Within DFT-PBEsol, the band of the symmetric C-H stretch of CH3 bonded to Si (3 modes per cell) at the reacting site before the step O-SiMe3* + MgCp2 → O-Mg(C5H5)* + Si(C5H5)Me3 (earlier: SiMe3(NMe2) binds at O-H and loses NMe2 as HNMe2) on OH-terminated α-cristobalite SiO₂(101) with 4.9 single Si-OH groups per nm² (1.6 nm² surface cell) (remark: such values missed their lab check in r2SCAN+rVV10) is found to have a harmonic band position averaged over modes with intensities as weights of 2945 cm⁻¹. The band of the C-H stretch of CH bonded to two C and two Ru (one mode per cell) at the reacting site after the step RuCp2 → Ru(C5H5)* + C5H5* on bare ruthenium (0001) substrate (1.0 nm² surface cell) was studied in r2SCAN+rVV10 (remark: such values missed their lab check in r2SCAN+rVV10; the product may have lower forms), where its harmonic vibrational wavenumber ν̃ equals 3117 cm⁻¹, its Morse estimate of the anharmonic vibrational wave number equals 2984 cm⁻¹ and its harmonic frequency with H replaced by D equals 2299 cm⁻¹. Within DFT-PBEsol, the band of the Mo-N stretch of N bonded to Mo and Si (mixed with the Si-N stretch of N bonded to Mo and Si; twist of NH2 bonded to two Si; one mode per cell) at the reacting site after the step N-H* + MoF6 → N-MoF5* + HF on (0001) surface of β-Si₃N₄ bearing 6.0 NH₂ and 6.0 NH per square nanometer (1.5 nm² surface cell) (remark: such values missed their lab check in r2SCAN+rVV10; other bonds also changed, which the equation doesn't show; the product may have lower forms) is found to have a harmonic vibrational wavenumber ν̃ of 1071 cm⁻¹. Within DFT-PBEsol, the band of the O-H stretch of hydrogen-bonded OH bonded to two Hf (the higher in wavenumber of 2 such; one mode per cell) at the reacting site before the step O-H* + O-HfCl3* → (O)2HfCl2* + HCl (earlier: HfCl4 binds at O-H and loses Cl as HCl; one surface proton had also moved) on (001) facet of monoclinic HfO₂ hydroxylated to 7.6 bridging OH sites per nm² (1.1 nm² surface cell) (remark: such values missed their lab check in r2SCAN+rVV10) is found to have a harmonic vibrational wavenumber ν̃ of 3394 cm⁻¹.